DFT results

anatase TiO₂ (101) (bulk I41/amd, free-standing slab, 4 cation layers), 2×1 slab, both faces treated alike, 1 × (2 N substituting 3 O) per face, per 39 Å² cell / r2SCAN on r2SCAN+rVV10 geometries (remark: not checked against measurements; these methods wrongly put other TiO2 phases below rutile) / energy relative to the bulk rutile (P42/mnm) phase and free NH₃ and H₂O at 0 K: 789.6 meV per cation / relative energy of the corresponding bulk phase (bulk rutile, P42/mnm, taken as zero): -42.5 meV per cation